Simulation summary

Crystal, Space group, Functional, Longitudinal modulus CL as entered in AMSET [GPa]
Ca3PbSe4, "Pm-3m, No. 221", strained cells' stresses (r2SCAN+rVV10), 98